Calculated properties

According to DFT-r2SCAN, one additional O atom incorporated in an amorphous NbN matrix (in one cell, at the highest saddle of the easiest endless path, with nearby atoms Nb 2.16, Nb 2.19, Nb 2.23, N 2.42, Nb 2.51, Nb 2.62, Nb 2.70 Å away) (remark: a learned potential made the glass) has an imaginary vibrational frequency of O in the fixed host (lowest of three modes) of 161 cm⁻¹, a vibrational frequency of O in the fixed host (middle of three modes) of 439 cm⁻¹ and a vibrational frequency of O in the fixed host (highest of three modes) of 516 cm⁻¹.